DFT results

| compound | space group | case | method | remark | E_form [eV] |
|---|---|---|---|---|---|
| hexagonal Laves phase TaV2 | - | neutral Va_Ta, 36-atom supercell, Ta-rich conditions | DFT-LDA | doubtful: it includes the strain energy of another functional's geometry | 6.2 |
| trigonal KNiAu3C6N6 | P312, trigonal | neutral Va_C, 34-atom supercell, elemental reference states | HSE06 hybrid DFT | doubtful: it includes the strain energy of another functional's geometry | 3.1 |